Simulation summary

hexagonal WMo₃Se₆Te₂ (P6̄m2), Sb_Te, 1-in-6 replacement
functional: r2SCAN+D3(BJ)
ΔE_sub: 1.11 eV

tetragonal Ag₅Al₃ (P4̄m2), Ga_Al (next to 8 Ag and 4 Al), 1-in-12 replacement
functional: LAK
remark: doubtful: it includes the strain energy of another functional's geometry
ΔE_sub: 0.09 eV

LaPt6Ge3Si (P-6m2), Al substituting for Pt (11-fold site), 1 in 18
functional: BEEF-vdW
ΔE_sub: 0.76 eV

monoclinic CdZn₅Se₄Te₂ (Cm), Hg_Zn (site 5 of 5), 1-in-15 replacement
functional: LDA
remark: doubtful: it includes the strain energy of another functional's geometry
ΔE_sub: 0.90 eV

orthorhombic Ga₃Al₂B₃P₈ (P222), Ge_Ga (site 2 of 2), 1-in-6 replacement
functional: r2SCAN+D3(BJ)
remark: doubtful: it includes the strain energy of another functional's geometry
ΔE_sub: 1.60 eV

monoclinic ordered Cd₀.₆Hg₀.₄Se (Cm), P_Se (site 3 of 5), 1-in-15 replacement
functional: GGA-PBEsol
ΔE_sub: 1.73 eV

MoSi2C3 (P63mc), N substituting for C (next to 3 Mo and 1 Si), 1 in 24
functional: r²SCAN
ΔE_sub: -1.37 eV

monoclinic La₂YLuO₆ (P2₁/c), Mg_Lu, 1-in-4 replacement
functional: SevenNet-l3i5 (machine-learned potential)
ΔE_sub: 4.28 eV

Mg2Sn2P3As (C2), Ag substituting for Mg, 1 in 12
functional: HSE
ΔE_sub: 2.51 eV

rhombohedral InAl₂P₃ (R3), Pb_Al (site 1 of 2), 1-in-16 replacement
functional: SevenNet-0 (machine-learned potential)
ΔE_sub: 2.24 eV

monoclinic La₂Se₃ (dilanthanum triselenide) (P2₁/m), As_Se (4-fold site), 1-in-24 replacement
functional: r²SCAN
ΔE_sub: 2.50 eV

orthorhombic germanium(II) selenide, Cu_Ge, 1-in-16 replacement
functional: LDA
remark: doubtful: it includes the strain energy of another functional's geometry
ΔE_sub: 0.78 eV

cubic Pd₃Sn₂S₂ (I2₁3), Te_S, 1-in-8 replacement
functional: r²SCAN
ΔE_sub: 0.51 eV

tetragonal TaMo₃ (P4/mmm), W_Mo (site 1 of 4), 1-in-24 replacement
functional: HSE
ΔE_sub: 0.25 eV

Ti3CrC4 (R-3m), Sc substituting for Ti (site 2 of 2), 1 in 12
functional: PET-OMat-S (machine-learned potential)
ΔE_sub: 1.16 eV

tetragonal WPd₃Cu₂ (P4/mmm), Co_Cu, 1-in-8 replacement
functional: GGA-PBEsol
ΔE_sub: 0.68 eV

trigonal HfZr₂PtTe₈ (P3m1), Se_Te (site 3 of 8), 1-in-32 replacement
functional: rVV10
ΔE_sub: -0.63 eV

A15 Nb₃Si (Pm3̄n), Hf_Nb, 1-in-24 replacement
functional: SevenNet-0 (machine-learned potential)
ΔE_sub: -0.09 eV

C15 TaV2 (Fd-3m), Na substituting for Ta, 1 in 8
functional: SCAN
remark: doubtful: it includes the strain energy of another functional's geometry
ΔE_sub: 4.77 eV

monoclinic KIBr₆ (C2/m), Ba_K, 1-in-4 replacement
functional: PET-OMAD-S (machine-learned potential)
ΔE_sub: -2.77 eV

chalcopyrite ZnSnP2 (I-42d), Ag substituting for Sn, 1 in 8
functional: HSE
remark: doubtful: it includes the strain energy of another functional's geometry
ΔE_sub: 3.27 eV

tetragonal Y₂CrAgC (P4/mmm), Zr_Y, 1-in-12 replacement
functional: r²SCAN
ΔE_sub: 0.36 eV

orthorhombic Mg₄La₂AuAg (Amm2), Al_Mg (next to 2 Ag, 1 Au, 5 La and 4 Mg), 1-in-16 replacement
functional: PET-MAD-S 1.6 (machine-learned potential)
ΔE_sub: -0.30 eV

cubic Li₂O (dilithium oxide) (Fm3̄m), Zr_Li, 1-in-32 replacement
functional: HSE
ΔE_sub: 6.73 eV